Computed values

## orthorhombic La5Pt6 (#65)
r²SCAN results
nearest neighbours (Pt–Pt): 2.64 Å
nearest neighbours (La–Pt): 2.98 Å

## Mg2RhIrSn4 (Amm2)
r²SCAN results
nearest neighbours (Rh–Sn): 2.72 Å
nearest neighbours (Ir–Sn): 2.73 Å
nearest neighbours (Mg–Rh): 2.80 Å
nearest neighbours (Mg–Ir): 2.81 Å

## Cs3MnF7 (P4/mbm)
r2SCAN+U results
nearest neighbours (Mn–F): 1.81 Å
nearest neighbours (Cs–F): 2.99 Å

## tetragonal Sr2CrO3Br (#129)
r2SCAN+U+rVV10 results
nearest neighbours (Cr–O): 1.88 Å
nearest neighbours (Sr–O): 2.42 Å
nearest neighbours (Sr–Br): 3.09 Å

## orthorhombic SrPb4Se5 (#71)
r2SCAN+rVV10 results
nearest neighbours (Pb–Se): 3.07 Å
nearest neighbours (Sr–Se): 3.08 Å

## LiAcSiO4 (Pnma)
r²SCAN results
nearest neighbours (Si–O): 1.62 Å
nearest neighbours (Li–O): 1.96 Å
nearest neighbours (Ac–O): 2.51 Å

## YTa6C3S6 (C2/m)
r²SCAN results
nearest neighbours (Ta–C): 2.22 Å
nearest neighbours (Ta–S): 2.53 Å
nearest neighbours (Y–S): 2.70 Å

## tetragonal Y2Pd4ZnSi3 (#115)
r²SCAN results
nearest neighbours (Pd–Si): 2.35 Å
nearest neighbours (Pd–Zn): 2.48 Å
nearest neighbours (Y–Pd): 3.15 Å

## orthorhombic lead pyroantimonate (Pb2Sb2O7) (#46)
r²SCAN results
nearest neighbours (Sb–O): 1.93 Å
nearest neighbours (Pb–O): 2.39 Å

## monoclinic K2Cu3P4O12F4 (#14)
r2SCAN+U results
nearest neighbours (P–O): 1.50 Å
nearest neighbours (P–F): 1.57 Å
nearest neighbours (Cu–O): 1.92 Å
nearest neighbours (K–F): 2.70 Å

## monoclinic Tl3ScCr2Se6 (#12)
r²SCAN results
nearest neighbours (Cr–Se): 2.58 Å
nearest neighbours (Sc–Se): 2.70 Å
nearest neighbours (Tl–Se): 3.23 Å

## triclinic NaPO2F2 (#2)
r²SCAN results
nearest neighbours (P–O): 1.47 Å
nearest neighbours (P–F): 1.56 Å
nearest neighbours (Na–O): 2.30 Å

## K2MnI2Cl2 (C2/m)
r2SCAN+U+rVV10 results
nearest neighbours (Mn–Cl): 2.38 Å
nearest neighbours (K–Cl): 3.01 Å
nearest neighbours (Mn–I): 3.07 Å

## monoclinic ordered Rb0.5Na0.5LaBr4 (#10)
r2SCAN+rVV10 results
nearest neighbours (La–Br): 2.87 Å
nearest neighbours (Na–Br): 2.91 Å
nearest neighbours (Rb–Br): 3.29 Å

## Li8YO6 (R-3)
r²SCAN results
nearest neighbours (Li–O): 1.88 Å
nearest neighbours (Y–O): 2.25 Å

## monoclinic V2FeRuAs2 (#6)
r²SCAN results
nearest neighbours (V–Fe): 2.33 Å
nearest neighbours (Fe–As): 2.35 Å
nearest neighbours (V–Ru): 2.44 Å

## tetragonal Ir2VIn (#123)
r²SCAN results
nearest neighbours (Ir–V): 2.61 Å
nearest neighbours (Ir–In): 2.88 Å

## tetragonal MgMnWO6 (#102)
r2SCAN+U results
nearest neighbours (W–O): 1.89 Å
nearest neighbours (Mn–O): 1.90 Å
nearest neighbours (Mg–O): 2.02 Å

## monoclinic RbAcCuO3 (#12)
r²SCAN results
nearest neighbours (Cu–O): 1.92 Å
nearest neighbours (Ac–O): 2.51 Å
nearest neighbours (Rb–O): 2.89 Å

## monoclinic RbTcI6 (#12)
r2SCAN+rVV10 results
nearest neighbours (Tc–I): 2.71 Å
nearest neighbours (Rb–I): 3.83 Å

## MgMnZn6 (Pmm2)
r²SCAN results
nearest neighbours (Zn–Zn): 2.63 Å
nearest neighbours (Mn–Zn): 2.68 Å
nearest neighbours (Mg–Zn): 2.78 Å

## orthorhombic Ca2CuGeSi2 (#69)
r²SCAN results
nearest neighbours (Cu–Si): 2.27 Å
nearest neighbours (Cu–Ge): 2.36 Å
nearest neighbours (Ca–Ge): 3.18 Å

## orthorhombic NiPt (#26)
r²SCAN results
nearest neighbours (Ni–Pt): 2.50 Å
nearest neighbours (Ni–Ni): 2.53 Å

## monoclinic Rb3InBr6 (#14)
r2SCAN+rVV10 results
nearest neighbours (In–Br): 2.68 Å
nearest neighbours (Rb–Br): 3.28 Å